Formula & System & Functional & Remark & Energy change from the stoichiometric interface (relative to O2 and N2 at 0 K, uncorrected) [eV per O replaced] \\
\hline
short-circuited TiN(111)/Hf$_{0.5}$Zr$_{0.5}$O$_{2}$(001)/TiN(111) capacitor with a polar Pca2_1 film and Ti-terminated electrodes & 8 cation planes thick, ordered alloy, rock-salt TiN strained to fit the film, abrupt single-domain model, polarization counted from cubic fluorite, with 1/2 O removed and 1/2 N added for each outermost cation at its top interface, polarized toward the top interface & spin-polarized r2SCAN+rVV10 on geometries relaxed without spin & not checked against measurements; the film became distorted at an interface; the reference film became distorted at an interface; includes any change in the interface's reconstruction & 1.80 \\
a shorted capacitor of polar (Pca21) Hf0.5Zr0.5O2 (001) between O-ended RuO2(100) electrodes & 8 cation planes thick, ordered alloy, rutile RuO2 strained to fit the film, abrupt single-domain model, polarization counted from cubic fluorite, with 1/2 O removed and 1/2 N added for each outermost cation at its top interface, polarized toward the top interface & r2SCAN+rVV10 & not checked against measurements; an electrode reconstructed; an energy is sensitive to spin; the film became distorted at an interface; the reference film became distorted at an interface; includes any change in the interface's reconstruction & 3.11 \\